Ga4Ag8La (I4/mmm) | r2SCAN | CIELAB lightness L*: 86 | a*: -1 | b*: 4 | C* (CIELAB color): 4